Computed values

CrBr2 [P42/mnm, no. 136], at 3 GPa by r2SCAN+rVV10 (remark: doubtful: it includes the strain energy of another functional's geometry) → ΔH relative to C2/m 29.90 meV/atom
InS [P63/mmc], at 1.5 GPa by r2SCAN+rVV10 (remark: doubtful: it includes the strain energy of another functional's geometry) → ΔH relative to C2/m 302.5 meV/atom
α-Al2O3, at 7.5 GPa by DFT-PBEsol → ΔH relative to C2/m -77.10 meV/atom
Se [Pmc21, no. 26], at 4.5 GPa by DFT-r2SCAN (remark: doubtful: it includes the strain energy of another functional's geometry) → ΔH relative to C2/m 8.66 meV/atom